Calculated properties

formula, space group, system, theory, remark, result
ordered Rb₀.₅Na₀.₅F, "P4/mmm, no. 123", -, r2SCAN meta-GGA, doubtful, hole mass (harmonic mean over directions) 1.983 m_e
α-CsSO₂F, -, "(010) surface plane, thickness t = 9.5 Å", GGA-PBEsol, -, mean distance to the nearest neighbour 1.856 Å; distance between the film's outermost nuclei 8.493 Å; shortest distance between two atoms 1.468 Å